Cl₆GeInRb (P2₁/c)
functional: r²SCAN
atomic volume: 30 Å3/atom